[DFT (r2SCAN)] Al1 Ga1 Hf2 Mn6 Nb2 (R3m): heat of formation = -0.24 eV per atom
[r2SCAN+rVV10] Se2 Sn1 Zn1 (I4/mcm): heat of formation = -0.46 eV per atom
[DFT (r2SCAN)] SrCaO2 (R-3m), no spin: heat of formation = -3.07 eV per atom
[r2SCAN+rVV10] La2 Mg1 Sn1 Te6 (P63/mmc): heat of formation = -1.03 eV per atom
[DFT (r2SCAN)] Rh2 Se4 Sr1 (Pnma): heat of formation = -0.99 eV per atom
[DFT (r2SCAN)] Si5 Y1 (P-3m1): heat of formation = -0.25 eV per atom
[DFT (r2SCAN)] Ca2 O5 Y2 (P-3): heat of formation = -3.50 eV per atom
[DFT (LDA)] Ni1 Te2 V1 (Pmna): heat of formation = -0.36 eV per atom
[r2SCAN+rVV10] AgMg2AlSe4 (I-42m): heat of formation = -1.08 eV per atom
[DFT (r2SCAN)] LaSn3Si3 (P-1): heat of formation = -0.28 eV per atom
[DFT (r2SCAN)] Si1 Zr6 (Pbcm): heat of formation = -0.22 eV per atom
[r2SCAN+U] Mg1 Ni1 O4 Zr1 (P4122): heat of formation = -2.73 eV per atom